DFT results

Within r²SCAN, SrFeAuP (space group P4/nmm) is found to have a mean Bader charge (Sr) of 1.41 e, a mean Bader charge (Fe) of 0.48 e, a mean Bader charge (Au) of -0.56 e and a mean Bader charge (P) of -1.33 e.